Calculated properties

r²SCAN predicts that Al2Ga2Co3 (space group R-3m) has a magnetic moment per atom of 0.00 μB per atom. r2SCAN+rVV10 gives MnCd4Te5 (space group I-4) a magnetic moment per atom of 0.00 μB per atom. r²SCAN predicts that Cr4MnZnS8 (space group F-43m) has a magnetic moment per atom of 0.50 μB per atom. r²SCAN predicts that WMgN2 (space group P6_3/mmc) has a magnetic moment per atom of 0.00 μB per atom. r²SCAN predicts that AlTiHf (space group P-3m1) has a magnetic moment per atom of 0.26 μB per atom. r2SCAN+rVV10 gives KS2O3 (space group Cc) a magnetic moment per atom of 0.00 μB per atom. HSE gives Ca4Al6O13 (space group I-43m) a magnetic moment per atom of 0.00 μB per atom. r²SCAN predicts that GaPbO2 (space group R-3m) has a magnetic moment per atom of 0.00 μB per atom. HSE predicts that Be15SnGe16P32 (space group P-4) has a magnetic moment per atom of 0.00 μB per atom. r2SCAN+rVV10 gives AlGaCu2Te4 (space group C2) a magnetic moment per atom of 0.00 μB per atom. r2SCAN+rVV10 gives Cs2Sr3Cl8 (space group C2/m) a magnetic moment per atom of 0.00 μB per atom. r2SCAN+rVV10 predicts that Ga31NiSb24As8 (space group Cm) (remark: the magnetic order is undecided) has a magnetic moment per atom of 0.02 μB per atom. r2SCAN+U+rVV10 gives NiCa2O3Br (space group P4/nmm) (remark: the magnetic order is undecided) a magnetic moment per atom of 0.14 μB per atom. vdW-DF-cx gives Mg3MoO6 (space group R3) a magnetic moment per atom of 0.00 μB per atom. r²SCAN gives Ni47PtCu16 (space group I4/mmm) a magnetic moment per atom of 0.43 μB per atom. r2SCAN+rVV10 gives GaSc3N4 (space group Pm-3m) a magnetic moment per atom of 0.00 μB per atom.